Calculated properties

Within r²SCAN-L, ordered Cd0.25Hg0.75SbAs in #160 (remark: doubtful: it includes the strain energy of another functional's geometry) is found to have an energy of mixing ΔE_mix (reference states: HgSbAs and CdSbAs, both in space group R3m) of 20.32 meV per atom.